Calculated properties

With r2SCAN+rVV10, we obtain for antipolar orthorhombic (Pbca) HfO2 with Y on 6.25% of the cation sites and Ta on 6.25% of the cation sites (clamped to the polar phase's (001) plane at +2% biaxial strain, in its own lowest orientation, one quasi-random Hf28Y2Ta2O64 cell) an effective coordination number of O of 3.4 and a mean bond length of O of 2.144 Å.
Calculations on polar Pca2₁ Hf0.5Zr0.5O2 containing Y on 12.5% of cation sites together with compensating O-site vacancies on 3.12% of O sites (coherent with the (001) plane of the polar phase at -2% biaxial strain, in its own most stable orientation, one SQS supercell (Hf14Zr14Y4O62)) with r2SCAN+rVV10 yield an effective coordination number of O of 3.4 and a mean bond length of O of 2.138 Å.